Simulation summary

r2SCAN meta-GGA run on (91-1) KCr5S8 surface [C2/m, no. 12], terminated by CrS3 (out of KCr5S8) over KCr4S5 (out of KCr5S8) and KCr5S8 finished: theoretical gap at face = 0.66 eV
r2SCAN meta-GGA run on (100) zinc-blende gallium(III) arsenide surface, terminated by a half-occupied layer of Ga over As finished: theoretical gap at face = 0.96 eV
r2SCAN+U run on Rb2CoF4 [I4/mmm], (100) surface, ending in Rb2CoF4 over Rb2CoF4 finished: theoretical gap at face = 3.79 eV
r2SCAN meta-GGA run on (001) lead sesquioxide surface [P2_1/c, no. 14], terminated by Pb (out of PbO) over O, O (out of PbO), Pb, O, O, Pb, PbO, O, O, PbO and Pb finished: theoretical gap at face = 1.41 eV
r2SCAN meta-GGA run on Ba2SmOsO6 [Fm-3m], (111) surface, ending in half a plane of Sm over Ba (remark: The ionisation energy lies outside the usual range, so it may be wrong; 4f levels left out) finished: theoretical gap at face = 0.23 eV
r2SCAN meta-GGA run on BaVO2(PO4) [P2_1/c, no. 14], (010) facet, terminated by O over Ba finished: theoretical gap at face = 2.30 eV
r2SCAN meta-GGA run on Ca2CuF8 [C2/m], (010) surface, ending in 2 F over Ca2CuF4 finished: theoretical gap at face = 0.36 eV
r2SCAN meta-GGA run on LiNbWO6 [P-421m], (110) surface, ending in O over 2 O finished: theoretical gap at face = 2.87 eV
r2SCAN+rVV10 run on (100) Hg2SnS2Br2 surface [P2_1/c, no. 14], terminated by Br over Hg finished: theoretical gap at face = 2.09 eV
r2SCAN meta-GGA run on (10-1) BaNbF7 surface [P2_1/m, no. 11], terminated by F over 2 F, F, Nb, Ba and 2 F finished: theoretical gap at face = 4.91 eV
r2SCAN meta-GGA run on Bi2Ge2O7 [C2/m], (010) surface, ending in Bi over 2 O finished: theoretical gap at face = 2.43 eV
r2SCAN meta-GGA run on OsSbS [P21/c], (100) surface, ending in Sb over Os finished: theoretical gap at face = 0.11 eV
r2SCAN+rVV10 run on GeSb2Se4 [R-3m], (10-110) surface, ending in Se over Sb finished: theoretical gap at face = 0.26 eV
r2SCAN meta-GGA run on (010) MgAlF5 surface [Immm, no. 71], terminated by F over MgAlF3 finished: theoretical gap at face = 6.92 eV
r2SCAN meta-GGA run on Mg2GaSbN4 [Pmn21], (110) surface, ending in GaN over MgN finished: theoretical gap at face = 1.86 eV
r2SCAN+U run on (10-1) FeB4O7 surface [P2_1/m, no. 11], terminated by O over B finished: theoretical gap at face = 3.19 eV